Simulation summary

Within HSE, interstitial Ti in amorphous Ga2O3 (mean over sites) (remark: this method failed its lab check; a learned potential made the glass) is found to have an effective correlation energy U for charge state +2 of -0.16 eV.
Within HSE, a F dopant on a N site in non-crystalline Si₄N₂O₅ (averaged over sites) (remark: this method failed its lab check in oxides; a learned potential made the glass; HSE06 spreads holes too much in silica; only 1 of 6 sites gave a value) is found to have an effective correlation energy U for charge state 0 of 3.16 eV.
Within HSE, a Sn dopant on an Al site in non-crystalline Zr₂Al₂O₇ (averaged over sites) (remark: this method failed its lab check; a learned potential made the glass) is found to have an effective correlation energy U for charge state 0 of -0.78 eV.
Within HSE, interstitial Au in non-crystalline Ta₂O₅ (averaged over sites) (remark: this method failed its lab check; a learned potential made the glass) is found to have an effective correlation energy U for charge state +2 of -0.49 eV, an effective correlation energy U for charge state +1 of 2.72 eV and an effective correlation energy U for charge state 0 of -0.94 eV.